First-principles data

DD-PBE0 on HSE06 geometries run on monoclinic zirconia, native oxygen interstitial, charge -1, spin 1/2, about C1 symmetry, nucleus: Zr with 8 O at 2.06 to 2.37 Å, 2.36 Å from the atom with the most spin (remark: this charge is never the stable one) finished: ⁹¹Zr nuclear quadrupole coupling constant (NQCC) = -33.8 MHz, spin-up minus spin-down electron count in the atom's Voronoi cell = -0.004 electrons